Simulation summary

According to G0W0@r2SCAN + r2SCAN relaxation energies, a substitutional carbon impurity at the hafnium site (C_Hf) in hafnium zirconate (space group P21, no. 4) (an ordered alloy) (remark: an unsure finite-size correction; a charge may not be stable; the host's gap may be too narrow; not converged with the cell's size; not checked against measurements) has a (3−/4−) level relative to the valence band maximum of 4.90 eV.